Calculations on the fragmentation of gaseous GaCl2⁺ to GaCl⁺ and a neutral Cl atom with ωB97M-V//ωB97X-D3(BJ) (remark: not checked against measurements) yield a dissociation energy at 0 K of 3.77 eV.